Calculated properties

Within HSE06 on r²SCAN+rVV10 geometries, tetragonal P42/nmc Hf₀.₅Zr₀.₅O₂ with Sc and P substituting 6.25% and 6.25% of the cations, respectively (relaxed lattice parameters and positions (zero stress), one Hf₁₄Zr₁₄Sc₂P₂O₆₄ SQS, no configurational averaging) (remark: not checked against measurements; the tetragonal cell is distorted, and is tetragonal only on average) is found to have a shift of the highest occupied level from its position in the polar Pca2_1 phase, using anion alignment of -0.24 eV and a conduction-band-minimum shift from the polar Pca21 phase's value, anion-aligned of 0.20 eV.
the exchange reaction RuCl₄(g) + SiH₂Cl₂(g) → RuHCl₃(g) + SiHCl₃(g) was studied in PBE0-D3(BJ)//ωB97X-D3(BJ) (remark: not checked against measurements; a ground state's spin is unsure), where its molar reaction enthalpy ΔrH at T = 298 K equals -74.0 kJ/mol.
Within RPBE//r²SCAN+rVV10, the reaction 1/2 O2(g) → O(surface) on O/Nb(110) with 4.3 O atoms nm⁻² adsorbed on the originally clean surface (surface unit cell of 0.92 nm²) (remark: r2SCAN+rVV10 missed its lab check) is found to have an integral reaction energy at this coverage, averaged from zero coverage of -4.51 eV and a mean reaction energy between 3.3 nm⁻² and this coverage of -4.47 eV.
Within rev-vdW-DF2, SiCl₂ on Co/Si-terminated CoSi(100) with 10.2 preadsorbed O atoms/nm² (1.17 nm² surface supercell) (remark: this method missed its lab check on clean surfaces; the surface itself rearranges; the layer rearranges into a lower form than its reference; may include a further rebuilding of the surface) is found to have a change in adsorbate binding energy from the clean surface (positive = weakened, negative = strengthened) of 0.11 eV.
A complex of a F dopant on an O site and a Ga dopant on a Mg site (F_O–Ga_Mg) in rock-salt MgO (most stable configuration of each charge state) was studied in hybrid DFT (HSE06) (remark: the pair may not be bound; not checked against measurements), where its lowest eigenvalue of the elastic dipole tensor in charge state +2, with the Fermi level at the VBM (positive for lattice expansion) equals 3.2 eV, its P2 (principal elastic dipole components ordered P1 ≤ P2 ≤ P3, positive = expansive), q = +2, EF = E_VBM equals 3.2 eV and its largest eigenvalue of the defect force-dipole tensor at charge +2, with the Fermi level at the valence band edge (positive when the defect expands the lattice) equals 5.6 eV.
An O atom (neighbours Ga at 1.90 Å (which has 4 O), Zn at 1.96 Å (4 O), Zn at 2.02 Å (4 O), In at 2.42 Å (5 O)) in amorphous mixed oxide of indium, gallium and zinc in the atomic proportions 2:1:2 (defect-free quenched configuration #7, spectral broadening 1 eV, measured ZnO peak used as the energy calibration standard) was studied in r²SCAN with half a core hole (remark: not checked against measurements; a learned potential made the glass), where its O K-edge XAS peak cross-section (1st of 2 peaks) equals 0.95 Mb and its O K-edge XAS intensity at the top of peak 2 of 2 (as a cross section) equals 1.29 Mb.
The reaction O-SnBr3* + H2O → O-SnBr2(OH)* + HBr (co-reactant's ligand exchange; following O-H* + SnBr4 → O-SnBr3* + HBr; the grafted Sn is bonded to one O and one OH of the surface) on hydroxylated rutile SnO2(110), with 4.7 terminal OH and 4.7 bridging OH per nm² (1.29 nm² cell) was studied in RPBE//r²SCAN+rVV10 (remark: r2SCAN+rVV10 missed its lab check on barriers; sensitive to the slab's thickness), where its surface reaction barrier from the adsorbed reactant, E_act equals 0.88 eV, its TS energy vs. separated reactants equals 0.70 eV, its barrier for the back reaction of the adsorbed products equals 0.20 eV and its overall activation energy, largest rise from any state to a later one, with desorption included equals 0.88 eV.
Within r²SCAN+rVV10, the reaction H(g) + SiH2Cl* → SiH2* + HCl(g) (abstraction by a radical) at a surface C atom on otherwise H-passivated C(111) diamond surface (with an H-terminated C neighbour, 0.88 nm² supercell) is found to have a qB(reacting Si, TS) of 2.48 e, a qB(reacting Cl, TS) of -0.58 e and a qB(reacting H, TS) of 0.07 e.
The ligand transfer F* + TiCl4 → Cl* + TiFCl3, which hands Cl to a top Ga atom (originally bonded to 3 N and 3 F) on GaN(0001) with 3 F per 4 outermost Ga atoms (surface unit cell of 1.40 nm²) was studied in r²SCAN+rVV10 (remark: other bonds change too; the polar slab has an unscreened field), where its ΔZPE of adsorption before reaction equals 0.02 eV and its zero-point correction to ΔEr, non-interacting reactants to non-interacting products equals 0.02 eV.
Within RPBE//r²SCAN+rVV10, the etch step *AlF2 + *O + HF(g) + H2O(g) → *AlF2-F + *O-H + H2O(g), where F is shared with Al (HF splitting its H-F bond over AlF2 and O, with H2O as the proton's relay) on a-Al₂O₃ with 7.2 F atoms/nm² (site with one Al initially bonded to two F (1.65, 1.72 Å) and two O (1.79, 1.82 Å), cell area 1.11 nm²) (remark: not checked against measurements; a higher saddle may lie on the way; one patch of a glass that a learned potential made; one site of one small amorphous model; other bonds change too; the barrier may be largely the molecule's release from another site; the molecule first splits at other atoms; the saddle covers only a later part of the step; the surface is metastable, as it has a lower form) is found to have an E(TS) − E(adsorbed reactants) of 0.88 eV and an ETS (relative to separated reactants) of -0.64 eV.
one Sn adatom on a single-layer h-BN sheet was studied in transition-state theory on r²SCAN+rVV10 (remark: this method missed its lab check on barriers), where its rate constant k_hop(25 °C) per path, easiest direction equals 9.8e+08 s⁻¹, its rate constant k_hop(100 °C) per path, easiest direction equals 4.9e+09 s⁻¹, its rate constant k_hop(250 °C) per path, easiest direction equals 3e+10 s⁻¹ and its rate constant k_hop(400 °C) per path, easiest direction equals 8.4e+10 s⁻¹.
Within ωB97M-V/SMD//B3LYP-D4, the aqueous oxidation of the Si-Si bond of Si(OH)3-SiH2BH3⁻ (a cluster model of boron-doped silicon) by peracetic acid (3 further explicit waters, etchant at 1 mol/L, multistep oxidation) (remark: this method missed its lab check) is found to have a Gibbs free energy barrier at 25 °C (largest rise from the reactants or any preceding minimum) of 89.6 kJ/mol, a log10 of the pseudo-first-order Eyring rate constant per bond in s⁻¹ at 25 °C and 1 mol/L etchant of -2.9 and a per-bond log_10(k_TST/L mol⁻¹ s⁻¹) at 25 °C in the dilute limit of -2.9.